DFT results

- orthorhombic Hg1 Mg2 (space group Pnma): LDA electronic density of states near the Fermi level (within about 0.4 eV) 0.317 states/eV per atom
- orthorhombic Al2 B1 Ga1 N4 (space group Aem2), point defect v_Ga[0], 32-atom cell, from the pure elements: PBE E_f 5.95 eV
- monoclinic Nb1 O8 Ta1 Y2 (space group C2), point defect v_O[0] (site 2 of 4), 24-atom cell, from the pure elements: LDA (remark: doubtful: it includes the strain energy of another functional's geometry) E_f 6.51 eV
- WGeSi (space group I4mm), (100) surface, 6.5 Å film: PBEsol mean nearest-neighbour (NN) spacing 2.577 Å, film thickness (nucleus to nucleus) 5.119 Å, shortest interatomic distance d_min 2.526 Å